Compound & Symmetry & Case & Method & Remark & Result & measured \\
\hline
copper monoiodide (CuI) & P3m1 & (0001) plane strained biaxially by -1% & GLLB-SC & - & hole effective mass (harmonic mean over directions) 0.585 m_0 & unstrained CuI (γ, F-43m): hole mass = 1.4 m_e \\
Sr$_{8}$Sb$_{4}$OH$_{2}$ & I4/mmm & - & GGA-PBEsol & - & volume per atom 28.1 Å3/atom & - \\
AlZr$_{3}$ & Pm-3n & - & GGA-PBEsol & - & formation energy from the elements -0.26 eV/atom & - \\
In4Te2SeS & P3m1 & - & PBEsol+D3(BJ) & - & volume per atom 29.5 Å3/atom & - \\
Ba$_{3}$Si$_{6}$N$_{2}$O$_{12}$ & P-3 & +1% axial strain in the [1-100] direction & PET-MAD-S 1.6 (machine-learned potential) & - & volume per atom 13.8 Å3/atom & - \\
Fe$_{4}$MnNb & P-6m2 & - & PET-OMat-S (machine-learned potential) & - & minimum optical phonon frequency ω$_{min}$ at the Γ point (imaginary modes negative) 88.14 cm⁻¹ & - \\
Hg$_{2}$BaAs$_{2}$ & I4/mmm & -2.4% axial strain in the [110] direction & GGA-PBEsol & - & mean density of states in a window of roughly ±0.2 eV centred on E$_{F}$ 0.366 states/eV per atom; E$_{strained}$ − E$_{unstrained}$ 1.581 meV/atom; stress along the uniaxial loading direction (positive for tension) -1.001 GPa & - \\
stannite-type InZn$_{2}$CuSe$_{4}$ & - & under an applied pressure of 1.5 GPa & PET-MAD-S 1.6+D3(BJ) (machine-learned potential) & - & minimum optical phonon frequency ω$_{min}$ at the Γ point (imaginary modes negative) 59.81 cm⁻¹ & - \\
ZrSiC$_{2}$ & P3m1 & - & HSE03 & - & calculated min. direct gap 1.190 eV & - \\
Zn$_{3}$MgO$_{4}$ & P3m1 & (11-20) plane strained biaxially by -2.4% & optB88-vdW & - & E$_{strained}$ − E$_{unstrained}$ 6.699 meV/atom; ⟨σ$_{∥}$⟩ (tension positive) -3.501 GPa & - \\
Ge7Sn & P3m1 & - & GFN1-xTB (tight binding) & - & volume per atom 25.2 Å3/atom & - \\
Ga4Se3S & P3m1 & - & LDA & - & minimum optical phonon frequency ω$_{min}$ at the Γ point (imaginary modes negative) 21.45 cm⁻¹ & - \\
ZnMgO$_{2}$ & R3m & - & PBE+D3(BJ) & - & volume per atom 12.1 Å3/atom & - \\
AlMn$_{2}$ScAs & I4mm & - & SevenNet-0 (machine-learned potential) & - & volume per atom 15.8 Å3/atom & - \\
BiNaTe$_{2}$ & I4$_{1}$/amd & - & r²SCAN & - & density 6.231 g/cm³; average distance from each atom to its closest neighbor 3.139 Å; a-axis length 6.313 Å; lattice constant c 13.03 Å; minimum pair distance r$_{min}$ around Bi sites 3.132 Å & - \\
RhCo6Ni5 & P3m1 & - & PET-OMat-S (machine-learned potential) & without LO-TO splitting & maximum zone-center phonon frequency (no LO-TO splitting) 288 cm⁻¹ & - \\
Hg$_{4}$S$_{2}$SeTe & P3m1 & (11-20) plane strained biaxially by -3% & PET-OMat-S (machine-learned potential) & - & volume per atom 29.6 Å3/atom & - \\
ZrSSe & - & two-dimensional structure, lattice fixed to that of PtSSe & GGA-PBEsol & - & EA 5.28 eV & - \\
SnSi$_{4}$Ge$_{5}$ & Cm & +3.6% (010) biaxial strain, out-of-plane dimension fixed & GFN1-xTB (tight binding) & - & calculated min. direct gap 0.574 eV & - \\
Co$_{7}$Mo$_{3}$Nb$_{3}$ & R3m & +2% axial strain in the [0001] direction & LDA & - & mean density of states in a window of roughly ±0.4 eV centred on E$_{F}$ 1.206 states/eV per atom; E$_{strained}$ − E$_{unstrained}$ 6.203 meV/atom; stress along the uniaxial loading direction (positive for tension) 8.100 GPa & - \\
BC$_{2}$O & Pmm2 & - & revPBE & doubtful: it relaxed to a cell whose proportions differ from the given one's by over 8% & volume per atom 11.0 Å3/atom & - \\
indium orthovanadate (InVO$_{4}$) & I4$_{1}$/amd & - & PBE0 & - & calculated min. direct gap 4.934 eV & - \\
Al$_{3}$ScB$_{2}$N$_{6}$ & Cm & - & PET-MAD-S 1.6 (machine-learned potential) & - & minimum optical phonon frequency ω$_{min}$ at the Γ point (imaginary modes negative) -60.41 cm⁻¹ & - \\
ZnCd$_{3}$S$_{3}$Se & R3m & - & HSE & - & calculated band gap 2.17 eV & - \\
Sn$_{3}$HfS$_{7}$Se & P3m1 & lattice fixed to that of TiSn$_{3}$S$_{7}$Se & GGA-PBE & - & calculated band gap 0.31 eV & - \\
Ni$_{5}$PtFe$_{2}$ & Pmm2 & - & GGA-PBEsol & - & largest Ni–ligand distance in the first coordination shell 2.577 Å & - \\
Al$_{2}$YLaO$_{6}$ & P4/mmm & - & GGA-PBEsol & - & G$_{Hill}$ 142.0 GPa; VRH Young's modulus 348.3 GPa; stiffness matrix element C11 377.4 GPa; stiffness matrix element C12 133.8 GPa; stiffness matrix element C13 126.2 GPa & - \\
ZrHfN$_{2}$ & P4/mmm & (001) plane strained biaxially by +0.8% & GGA-PBE & - & volume per atom 12.2 Å3/atom & - \\
W$_{4}$Ta$_{2}$HfN$_{7}$ & C2/m & - & GGA-PBE & - & volume per atom 10.9 Å3/atom & - \\
PbSn$_{2}$Si$_{5}$ & Cmm2 & - & PET-OMAD-S (machine-learned potential) & without LO-TO splitting & maximum zone-center phonon frequency (no LO-TO splitting) 425 cm⁻¹ & - \\
TaSi2C3 & P3m1 & - & GGA-PBEsol & - & formation energy from the elements 0.00 eV/atom & - \\
Li$_{8}$GeO$_{6}$ & P6$_{3}$cm & -1% axial strain in the [1-100] direction & GGA-PBEsol & - & hole effective mass (harmonic mean over directions) 2.176 m_0; E$_{strained}$ − E$_{unstrained}$ 0.370 meV/atom; stress along the uniaxial loading direction (positive for tension) -1.255 GPa & - \\